According to LAK ΔSCF on r2SCAN geometries, an In atom (with a share of the trapped electrons; neighbours O at 2.06, 2.12, 2.18 and 2.38 Å; nearest metal In at 2.71 Å; 3.91 Å from the defect) at interstitial H (charge -1; as a hydroxyl; nearest metals In at 2.4 Å, Ga at 2.6 Å, In at 2.6 Å, In at 2.7 Å and In at 2.8 Å) in amorphous ternary oxide containing indium and gallium in a mole ratio of 3 to 1 (remark: not checked against measurements; a learned potential made the glass; it may ionize in a larger cell; metals trap two of the electrons, and in HSE06 such forms are almost never as stable as charge +1; without the cell's charged background, about 0.2 eV higher per unit of positive charge) has a core-electron binding energy shift ΔCEBE of In 3d from the In mean in the defect-free film of -0.92 eV. At the HSE06 ΔSCF level, an In atom (bonded to 5 O at 2.07 to 2.26 Å and 1 Cl at 2.61 Å; bonded to the added Cl; 1.8 Å into the amorphous InGaZnO4 from the interface) at an O vacancy with added 2 Cl (charge 0; 1.9 Å into the amorphous InGaZnO4 from the interface) in a stack of model 2 of an amorphous SiO2 film on amorphous InGaZnO4 (remark: atoms' shifts narrowly missed their lab check; one small model of the interface; includes a wider rearrangement of the stack) shows an In 3d core-level shift with respect to the mean binding energy in the interior of a-InGaZnO4 without the defect of 0.73 eV. At the r2SCAN ΔSCF level, an In atom (with a share of the trapped electrons; neighbours O at 2.11, 2.17, 2.17 and 2.62 Å; nearest metal In at 2.78 Å; 3.29 Å from the defect) at interstitial H (charge -1; as a hydroxyl; nearest metals In at 2.7 Å, In at 2.7 Å, In at 2.9 Å, In at 3.3 Å and In at 3.3 Å) in amorphous In-Zn oxide (In:Zn = 5:1) (remark: not checked against measurements; a learned potential made the glass; metals trap two of the electrons, and in HSE06 such forms are almost never as stable as charge +1; includes a lasting rearrangement of the glass; without the cell's charged background, about 0.2 eV higher per unit of positive charge) shows a core-electron binding energy shift ΔCEBE of In 3d from the In mean in the defect-free film of -0.33 eV. According to r2SCAN ΔSCF, an In atom (with a share of the trapped electrons; neighbours O at 2.09, 2.17, 2.17, 2.23 and 2.35 Å; nearest metal Ga at 2.73 Å; 4.86 Å from the defect) at interstitial H (charge -1; as a hydroxyl; nearest metals Ga at 2.4 Å, Ga at 2.5 Å, Ga at 2.5 Å, In at 2.9 Å and Ga at 3.2 Å) in amorphous ternary oxide containing indium and gallium in a mole ratio of 1 to 2 (remark: not checked against measurements; a learned potential made the glass; metals trap two of the electrons, and in HSE06 such forms are almost never as stable as charge +1; without the cell's charged background, about 0.2 eV higher per unit of positive charge) has a core-electron binding energy shift ΔCEBE of In 3d from the In mean in the defect-free film of -0.71 eV.